Simulation summary

Calculations on lanthanum rhodium oxide (LaRh2O6) (P-31m) (+2.4% (10-10) biaxial strain, out-of-plane dimension fixed) with DFT (r2SCAN) yield a magnetic moment of 0.33 μB/atom.